DFT results

Crystal & Case & Method & Remark & Result \\
\hline
gaseous BBr2SiHCl2 & - & ωB97X-D3(BJ) & - & electric dipole moment 1.15 D \\
gaseous BCl2(hfac) & name: dichloro(hexafluoroacetylacetonato)borane & ωB97M-V without VV10//ωB97X-D3(BJ) & - & electric dipole moment 4.41 D \\
gaseous Ru(OH)(SH)F4 & - & ωB97X-D3(BJ) & spin-contaminated & electric dipole moment 3.74 D \\
gaseous Zr(C12H24N3)2Cl2 (C12H24N3 has SMILES CC(C)N=C([N-]C(C)C)N1CCCCC1) & from a hypothetical P-1 polymorph, 2 formula units per primitive cell, isotypic with the Ti analogue & rev-vdW-DF2 & - & electric dipole moment 7.63 D; ⟨Zr–Cl⟩ 2.425 angstrom; ⟨Zr–N⟩ 2.242 angstrom \\